DFT results

We ran r2SCAN meta-GGA on an O atom (bonded to 1 In, 1 Ga and 1 Zn; 3.07 Å from the defect) at an O vacancy (charge +2; the missing O was bonded to 3 In and 1 Zn; nearest metals In at 2.2 Å, In at 2.4 Å, Zn at 2.5 Å, In at 2.5 Å and Zn at 3.1 Å) in amorphous InGaZnO4 (remark: not checked against measurements; a learned potential made the glass; without the cell's charged background, about 0.2 eV higher per unit of positive charge; with the core hole its sign may differ) and found that its O 1s binding energy shift without final-state effects, relative to the O average in the defect-free film is -0.08 eV and its initial-state oxygen 1s core-electron binding energy minus that of the same atom without the defect is 0.30 eV. When an O atom (bonded to 2 Ga and 1 Zn; 3.10 Å from the defect) at an O vacancy holding one H (charge -1; as H on metal; the missing O was bonded to 2 Ga and 2 Zn; nearest metals Ga at 1.4 Å, Ga at 1.7 Å, Ga at 2.1 Å, Ga at 3.0 Å and Ga at 3.6 Å) in amorphous GaZnO_x (Ga/Zn = 5/1) is calculated with r2SCAN meta-GGA (remark: not checked against measurements; a learned potential made the glass; metals trap two of the electrons, and in HSE06 such forms are almost never as stable as charge +1; without the cell's charged background, about 0.2 eV higher per unit of positive charge; with the core hole its sign may differ), the O 1s binding energy shift without final-state effects, relative to the O average in the defect-free film is 0.35 eV and the initial-state oxygen 1s core-electron binding energy minus that of the same atom without the defect is -0.04 eV. We ran r2SCAN meta-GGA on an O atom (bonded to 4 Zn; 3.55 Å from the defect) at interstitial H (charge +1; as a hydroxyl; nearest metals Zn at 2.3 Å, Zn at 2.4 Å, Zn at 2.5 Å, Zn at 2.6 Å and Zn at 2.7 Å) in amorphous InZnO_x (In/Zn = 1/3) (remark: not checked against measurements; a learned potential made the glass; without the cell's charged background, about 0.2 eV higher per unit of positive charge; with the core hole its sign may differ) and found that its O 1s binding energy shift without final-state effects, relative to the O average in the defect-free film is 0.04 eV and its initial-state oxygen 1s core-electron binding energy minus that of the same atom without the defect is 0.11 eV. We ran r2SCAN meta-GGA on an O atom (bonded to 1 In and 3 Zn; 2.95 Å from the defect) at an O vacancy (charge +2; the missing O was bonded to 2 In and 2 Zn; nearest metals Zn at 2.1 Å, In at 2.1 Å, In at 2.5 Å, Zn at 2.7 Å and Zn at 3.3 Å) in amorphous In-Ga-Zn oxide (In:Ga:Zn = 1:1:2) (remark: not checked against measurements; a learned potential made the glass; without the cell's charged background, about 0.2 eV higher per unit of positive charge; with the core hole its sign may differ) and found that its O 1s binding energy shift without final-state effects, relative to the O average in the defect-free film is 0.28 eV and its initial-state oxygen 1s core-electron binding energy minus that of the same atom without the defect is 0.27 eV. We ran r2SCAN meta-GGA on an O atom (bonded to 1 Ga and 2 Zn; to 1 Ga and 3 Zn without the defect; 2.76 Å from the defect) at interstitial H (charge -1; as a hydroxyl; nearest metals Ga at 2.5 Å, Ga at 2.5 Å, Zn at 2.5 Å, Zn at 2.6 Å and Zn at 2.8 Å) in amorphous Ga-Zn oxide (Ga:Zn = 1:1) (remark: not checked against measurements; a learned potential made the glass; metals trap two of the electrons, and in HSE06 such forms are almost never as stable as charge +1; without the cell's charged background, about 0.2 eV higher per unit of positive charge; with the core hole its sign may differ) and found that its O 1s binding energy shift without final-state effects, relative to the O average in the defect-free film is -0.62 eV and its initial-state oxygen 1s core-electron binding energy minus that of the same atom without the defect is -0.48 eV. We ran r2SCAN meta-GGA on an O atom (bonded to 4 In; 3.47 Å from the defect) at an O vacancy (charge 0; the missing O was bonded to 3 In; nearest metals In at 1.8 Å, In at 1.9 Å, In at 2.7 Å, Zn at 3.0 Å and Zn at 3.3 Å) in amorphous InZnO_x (In/Zn = 1/1) (remark: not checked against measurements; a learned potential made the glass; with the core hole its sign may differ) and found that its O 1s binding energy shift without final-state effects, relative to the O average in the defect-free film is 0.74 eV and its initial-state oxygen 1s core-electron binding energy minus that of the same atom without the defect is 0.10 eV. When an O atom (bonded to 4 In; 2.72 Å from the defect) at an O vacancy (charge 0; the missing O was bonded to 4 In; nearest metals In at 1.9 Å, In at 2.1 Å, In at 2.3 Å, In at 2.3 Å and In at 3.4 Å) in amorphous InGaZnO_x (In/Ga/Zn molar ratio 10/1/1) is calculated with r2SCAN meta-GGA (remark: not checked against measurements; a learned potential made the glass; with the core hole its sign may differ), the O 1s binding energy shift without final-state effects, relative to the O average in the defect-free film is -0.01 eV and the initial-state oxygen 1s core-electron binding energy minus that of the same atom without the defect is 0.14 eV. When an O atom (bonded to 1 In and 2 Zn; 3.39 Å from the defect) at an O vacancy (charge +2; the missing O was bonded to 1 In and 2 Zn; nearest metals In at 2.4 Å, Zn at 2.4 Å, Zn at 2.7 Å, In at 3.6 Å and In at 3.7 Å) in amorphous InZnO_x (In/Zn = 5/1) is calculated with r2SCAN meta-GGA (remark: not checked against measurements; a learned potential made the glass; without the cell's charged background, about 0.2 eV higher per unit of positive charge; with the core hole its sign may differ), the O 1s binding energy shift without final-state effects, relative to the O average in the defect-free film is -0.10 eV and the initial-state oxygen 1s core-electron binding energy minus that of the same atom without the defect is 0.34 eV.